Calculations on a surface Sn atom (bonded to 5 O, and to S of the adsorbate; 1.9 Å below the adsorbate-free surface's top heavy atom) beside the adsorbed product of the step OH* + H2S → SH* + H2O on hydroxylated rutile SnO2(110), with 4.7 terminal OH and 4.7 bridging OH per nm² (coverage 0.78 per nm²) with HSE06 ΔSCF on r2SCAN+rVV10 geometries (remark: its lab check passed, but had no case like this; its calibration, in a metal, may not carry over; the product may have lower forms) yield a Sn 3d5/2 core-level binding energy (CLBE, from the surface's pre-adsorption vacuum level, aligned to one measured peak) of 492.33 eV.

Calculations on an added Sn atom (bonded to 5 O at 1.95 to 2.18 Å; 0.1 Å into the amorphous Al2O3 from the interface) at Sn on Ga's site with added H (charge +2; 0.6 Å into the amorphous InGa3Zn2O8 from the interface) in a stack of amorphous Al2O3 on amorphous InGa3Zn2O8 with HSE06 ΔSCF (remark: atoms' shifts narrowly missed their lab check; one small model of the interface; includes a wider rearrangement of the stack; an unsure alignment) yield a core-level Sn 3d5/2 binding energy (on a scale that puts the mean O 1s line of the amorphous Al2O3 at 531 eV, calibrated to one measured line of each element) of 487.64 eV.